Calculated properties

Crystal	Space group	System	Functional	Remark	Result
rhombohedral GaInZnO4	R3m	Co atom occupying a Zn lattice site, ordered model, neutral, 3 unpaired electrons, 1e20 defects/cm³, averaged over directions	HSE06 (partly with r2SCAN force constants) + T-matrix and Boltzmann transport	the same calculation in r2SCAN missed its lab check; leaves out scattering by the defect's spin or reorientation; the real, disordered material conducts heat much less well	LTC at room temperature with a 20 nm boundary MFP 5.82 W/m·K; LTC at room temperature with a 100 nm boundary MFP 10.6 W/m·K; LTC at room temperature with a 1000 nm boundary MFP 17.7 W/m·K
gaseous Co(OAc)2	-	name: bis(acetato)cobalt	G0W0@ωB97X-D3(BJ)//ωB97X-D3(BJ)	not checked against measurements	binding energy of occupied level 19, counted from the highest, with levels of like energy grouped 16.3 eV; binding energy of occupied level 20, counted from the highest, with levels of like energy grouped 16.4 eV; binding energy of occupied level 21, counted from the highest, with levels of like energy grouped 16.6 eV; binding energy of occupied level 22, counted from the highest, with levels of like energy grouped 16.8 eV; binding energy of occupied level 23, counted from the highest, with levels of like energy grouped 16.9 eV; binding energy of occupied level 24, counted from the highest, with levels of like energy grouped 18.6 eV
aqueous F⁻-induced Si–Si bond cleavage in SiH3–SiH3, a cluster model for silicon	-	1 further explicit water, etchant at 1 mol/L, associative path	r2SCAN-D4/SMD//B3LYP-D4	this method missed its lab check; the change with temperature is unreliable; rough, as its top isn't a saddle; with so few waters the barrier may be far off	log10 of the reaction rate per bond in 1/s from the Eyring equation at 80 °C with 1 M etchant 4.3
amorphous oxide with a metal composition of In:Ga:Zn = 1:2:1	-	In atom (bonded to 6 O; 3.61 Å from the defect) at interstitial H (charge -1; as a hydroxyl; nearest metals Ga at 2.2 Å, Zn at 2.4 Å, Zn at 2.5 Å, Ga at 2.5 Å and Zn at 2.6 Å)	r2SCAN	not checked against measurements; a learned potential made the glass; metals trap two of the electrons, and in HSE06 such forms are almost never as stable as charge +1; includes a lasting rearrangement of the glass; without the cell's charged background, about 0.2 eV higher per unit of positive charge; with the core hole its sign may differ	initial-state ΔBE(In 1s) vs. the In mean in the defect-free film 0.06 eV; In 1s binding energy shift in the initial-state approximation, relative to the same atom without the defect 0.22 eV
a parallel bilayer of MgCl2 on PtS2 with its upper layer shifted 5/12 of the cell's long diagonal from AbC CaB stacking	-	sites lettered from the bottom, anions in capitals, strained to a common lattice, AbC AbC is at 1/3	r2SCAN+rVV10	not checked against measurements	ΔE_stack vs. AbC AbC 6.89 meV per unit cell; interlayer gap Δz between the interfacial atomic planes 3.178 angstrom; electrostatic potential of the top vacuum region relative to the bottom one 168.0 mV
the aqueous oxidation of the Si-H bond of SiH2(SiH3)-H (a cluster model of silicon) by H2O2 with HCl	-	3 further explicit waters, etchant at 1 mol/L, its parts already together, one-step oxidation	LC-ωPBE-D3(BJ)/SMD//B3LYP-D4	this method missed its lab check	ΔG_RC relative to isolated reactants (T = 25 °C) 29.2 kJ mol⁻¹; ΔG‡ relative to separated reactants for Si-O bond formation, H-O bond formation, Si-H bond breaking, O-O bond breaking and H transfer, 25 °C 166.5 kJ mol⁻¹; Gibbs free energy of the product complex relative to the separated reactants at 25 °C -404.5 kJ mol⁻¹
zinc-blende AlAs	F-43m	Ni on Al's site, neutral, 3 unpaired electrons	PBEsol (partly with r2SCAN force constants) + T-matrix and Boltzmann transport	the same calculation in r2SCAN missed its lab check; leaves out scattering by the defect's spin or reorientation	lattice contribution to the thermal conductivity at room temperature with 1 × 10¹⁷ defects per cm³ 70.5 W/m·K; lattice thermal conductivity at room temperature for a defect concentration of 1 × 10¹⁸ cm⁻³ 70.1 W/m·K; phonon thermal conductivity at room temperature and a defect density of 1 × 10¹⁹ cm⁻³ 66.1 W/m·K; κ_latt(300 K) at a defect concentration of 1×10²⁰ cm⁻³ 46.6 W/m·K; 300 K lattice thermal conductivity at a defect density of 1E21 cm-3 20.0 W/m·K
baddeleyite-type HfO2	-	Nb atom occupying a Hf lattice site complexed with interstitial O, charge -2, spin 1/2, about C1 symmetry, nucleus: O with 3 Hf at 2.14 to 2.21 Å and 1 Nb at 2.32 Å, 2.32 Å from the atom with the most spin	PBEsol on HSE06 geometries	-	isotropic hyperfine interaction with the oxygen-17 nucleus -0.49 MHz; anisotropic ¹⁷O hyperfine coupling constant b (A∥ = a + 2b) -2.30 MHz; ¹⁷O quadrupole coupling constant -0.79 MHz; integrated spin magnetization in the atom's Voronoi volume 0.026 electrons
decomposition of CHCCHCC* to CCCHCC* + H* on the Al/Co termination of CoAl(110) in the presence of preadsorbed aluminum (14.3 atoms/nm²)	-	0.91 nm² cell	RPBE//rev-vdW-DF2	not checked against measurements; the surface itself rearranges	energy change of the surface reaction, each species adsorbed on its own -0.17 eV
substitutional Si on Al sites at the IrAl(110)/O-terminated α-quartz SiO2(0001) coincidence interface	-	one solute atom per 1.27 nm², matched at 10:6 surface cells, rotated by 0°, SiO2 strained by 1.4% and -0.6%	PBEsol	not checked against measurements; an idealized interface, with no sites tried inside the SiO2; the partner has distorted	minimum segregation energy over all sites, relative to a substitutional site in bulk IrAl (negative if bound) -1.21 eV
cubic CdSe	F-43m	in shear on (111) along [1-10], other stresses relaxed	r2SCAN	-	Cd-Se bond length (most elongated bond of this type) under a shear strain of 17.5% 2.669 angstrom; Cd-Se bond length (most elongated bond of this type) under a shear strain of 21% 2.675 angstrom; Cd-Se bond length (most elongated bond of this type) under a shear strain of 24.5% 2.681 angstrom; Cd-Se bond length (most elongated bond of this type) under a shear strain of 28% 2.688 angstrom; Cd-Se bond length (most elongated bond of this type) under a shear strain of 31.5% 2.697 angstrom; Cd-Se bond length (most elongated bond of this type) under a shear strain of 35% 2.707 angstrom
diamond cubic Si	Fd-3m	Pt on Si's site next to interstitial O, net spin 1 μB at charge +1 and 0 μB at charge 0	HISS	from an extrapolated curve; such barriers missed their lab check, and real ones can be far lower	classical hole capture barrier at charge 0 from the configuration coordinate diagram 0.00 eV
H_i in the interfacial region of SiO2 on Ge(001)	-	1.0 Å into the amorphous SiO2 from interface 2, bonded to 1 O at charge +1, bonded to 1 O at charge -1, Fermi level at the VBM of Ge, against H2 molecules	HSE06	one site in one model; includes a wider rearrangement of the stack; the H stays a proton, with its electrons on the stack's own atoms; not checked against measurements	formation energy (q = -1) 1.23 eV
amorphous Ga-Zn mixed oxide with a molar Ga-to-Zn ratio of 2:1	-	Ga atom (bonded to 4 O and 1 H; to 4 O without the defect; 1.51 Å from the defect) at an O vacancy holding one H (charge -1; as H on metal; the missing O was bonded to 3 Ga; nearest metals Ga at 1.5 Å, Ga at 2.0 Å, Zn at 2.7 Å, Ga at 2.8 Å and Zn at 3.4 Å)	r2SCAN	such values missed their lab check; a learned potential made the glass; metals trap two of the electrons	⁷¹Ga quadrupole coupling constant (C_Q) 7.2 MHz; quadrupolar asymmetry 0.47
amorphous Ga-Zn mixed oxide with a molar Ga-to-Zn ratio of 1:1	-	O atom (bonded to 3 Ga at 1.86 to 1.89 Å), defect-free, quenched sample 6	LAK on r2SCAN geometries	such values missed their lab check; a learned potential made the glass	oxygen-17 quadrupolar coupling C_Q 5.57 MHz
wurtzite AlN(0001) thin-film capacitor with its top and bottom Pt(111) electrodes shorted together	-	8 cation planes thick, fcc Pt strained to fit the film, abrupt single-domain model, with 2/3 N added for each outermost cation at its top interface, polarized away from the top interface, planes counted from the interface that the polarization points away from	r2SCAN+rVV10	not checked against measurements; an electrode reconstructed	Fermi-level density of states of cation layer 7 0.0035 per eV per cation; Fermi-level density of states of cation layer 8 0.0081 per eV per cation